First-principles data

Within r²SCAN, As1 Br6 K1 Li2 (R3̄) is found to have a low-frequency dielectric constant of 11.7. Ti$_{4}$NiAl (I422) was studied in HSE06, where its mean atomic volume equals 15.8 Å3/atom. Within r²SCAN, LaSi$_{2}$NbO$_{8}$ (I$\bar{4}$m2) is found to have a ρ of 4.854 g/cm³, an average nearest-neighbor distance of 1.740 Å, a lattice parameter a of 6.889 Å, a lattice parameter c of 5.997 Å and an average of the 8 shortest interatomic distances from the La site of 2.394 Å. Within WC, ZrCuSn (P$\bar{6}$m2) is found to have a calculated bandgap of 0.00 eV. Within r²SCAN, CaGa$_{2}$TiO$_{6}$ (R3) is found to have a low-frequency dielectric constant of 18.0. C5H3ClN2O2 (P1) (at 2 GPa) was studied in r2SCAN+D3(BJ) (remark: without LO-TO splitting), where its top zone-centre optical mode equals 3236 cm-1. Within r²SCAN, Ga$_{2}$AlAs$_{3}$ (P3m1) (at 2 GPa) is found to have a calculated bandgap of 1.42 eV. Within WC, KNa$_{3}$Pt$_{2}$H$_{4}$ (P$\bar{4}$m2) is found to have an incompressibility of 22 GPa.